Computed values

ωB97M-V//ωB97X-D3(BJ) gives loss of O⁺ from gas-phase MoO2Cl2(AsH3)⁺ leaving neutral MoOCl2(AsH3) (remark: not checked against measurements; a ground state's spin is unsure) a 0 K dissociation energy of 9.95 eV.
ωB97M-V//ωB97X-D3(BJ) predicts that the gas-phase dissociation ScCl2(SMe)⁺ → ScCl(SMe) + Cl⁺ (remark: not checked against measurements) has a 0 K dissociation energy of 9.31 eV.
ωB97M-V//ωB97X-D3(BJ) predicts that the gas-phase dissociation Ru(Me-amd)2(CO)⁺ → Ru(Me-amd)(CO)⁺ + Me-amd (Me-amd: N,N'-dimethylacetamidinato) (remark: not checked against measurements) has a 0 K dissociation energy of 3.55 eV.
ωB97M-V//ωB97X-D3(BJ) predicts that the gas-phase dissociation SiMe(OEt)3⁺ → Si(OEt)3⁺ + CH3 (remark: not checked against measurements) has a 0 K dissociation energy of 0.67 eV.
ωB97M-V//ωB97X-D3(BJ) gives the gas-phase dissociation MeNO2⁺ → CH2NO2 + H⁺ (parent molecule: nitromethane) (remark: not checked against measurements) a 0 K dissociation energy of 6.68 eV.
ωB97M-V//ωB97X-D3(BJ) gives the gas-phase dissociation W(CO)4(NH3)⁻ → W(CO)4⁻ + NH3 (remark: not checked against measurements) a 0 K dissociation energy of 0.82 eV.
ωB97M-V//ωB97X-D3(BJ) predicts that the gas-phase dissociation Pt(MeCp)Me2⁺ → Pt(MeCp)Me⁺ + CH3 (remark: not checked against measurements) has a 0 K dissociation energy of 2.68 eV.
ωB97M-V//ωB97X-D3(BJ) gives the gas-phase dissociation AlCl2(OiPr)⁻ → AlCl2⁻ + OiPr (remark: not checked against measurements) a 0 K dissociation energy of 3.33 eV.
ωB97M-V//ωB97X-D3(BJ) predicts that the gas-phase dissociation SnH2(OMe)2⁺ → SnH(OMe)2 + H⁺ (remark: not checked against measurements) has a 0 K dissociation energy of 7.41 eV.
ωB97M-V//ωB97X-D3(BJ) predicts that the gas-phase dissociation Hf(O)H2⁺ (rearranged) → Hf(O)H⁺ (rearranged) + H (remark: not checked against measurements) has a 0 K dissociation energy of 3.04 eV.
ωB97M-V//ωB97X-D3(BJ) predicts that the gas-phase dissociation GeCl3(SMe)⁺ → GeCl3⁺ + SMe (remark: not checked against measurements) has a 0 K dissociation energy of 2.12 eV.
ωB97M-V//ωB97X-D3(BJ) predicts that the CCl⁺ + F dissociation pathway of isolated CFCl⁺ (remark: not checked against measurements) has a 0 K dissociation energy of 3.69 eV.